Calculated properties

Formula & Space group & Case & Functional & Remark & Result & experiment \\
\hline
Ag2GeS2Te & Cmc21 & - & HISS & - & theoretical smallest direct gap 1.975 eV & - \\
Ga$_{4}$AlAs$_{5}$ & I-4 & - & revTPSS & - & theoretical smallest direct gap 0.993 eV & Al0.2Ga0.8As (alloy, F-43m): band gap 1.76 eV (film, low temperature, -400 mV bias, photocurrent onset) \\
SiC$_{2}$N$_{4}$ & Pn-3m & pressurized to 3 GPa & HLE16 & - & theoretical smallest direct gap 4.892 eV & - \\
Ca3ZnO4 & Cmmm & -0.8% uniaxial strain along [001] & HSE06 & - & theoretical smallest direct gap 4.694 eV & - \\
NaAlAsH & P6$_{3}$mc & - & evGW@r2SCAN & - & theoretical smallest direct gap 4.239 eV & - \\
NaLi2PBr6 & R-3 & - & HSE06 & - & theoretical smallest direct gap 3.690 eV; hole conductivity effective mass (directional harmonic mean) 2.964 m_e & - \\
SrSiO3 & Pm-3m & at 15 GPa & AM05 & - & theoretical smallest direct gap 4.515 eV & - \\
Cu$_{4}$Hg$_{2}$SiGeS$_{8}$ & Pm & -1% [100] uniaxial strain & optB88-vdW & - & theoretical smallest direct gap 0.312 eV & - \\
InGa$_{3}$Te$_{2}$S$_{2}$ & P3m1 & - & PBE0-1/3 & - & theoretical smallest direct gap 1.841 eV & - \\
ScPb2TaO6 & Amm2 & - & RS-DDH & - & theoretical smallest direct gap 4.201 eV & - \\
LaLu$_{3}$N$_{2}$Se$_{2}$F$_{2}$ & Cm & - & r2SCAN+D3(BJ)-ATM+SOC & - & theoretical smallest direct gap 2.205 eV & - \\
Ge$_{2}$As$_{2}$Te$_{5}$ & P-3m1 & -1.5% [11-20] uniaxial strain & LDA & doubtful: the gap is so narrow that the bands may be crossed or inverted & theoretical smallest direct gap 0.254 eV & - \\